[HSE] wurtzite GaN (P6_3mc, hexagonal), fluorine–zinc complex (F_N–Zn_Ga), charge 0, spin 1/2, about C1 symmetry, nucleus: Ga with 3 N at 1.95 to 1.96 Å, with the most spin (remark: this charge is never the stable one): quadrupole coupling eQVzz/h of ⁶⁹Ga = 24.9 MHz, field-gradient asymmetry η = 0.14, net spin on the atom (in its Voronoi cell) = 0.385 electrons, net s spin on the atom (in its PAW sphere) = 0.111 electrons, net p spin on the atom (in its PAW sphere) = 0.139 electrons, net d spin on the atom (in its PAW sphere) = 0.003 electrons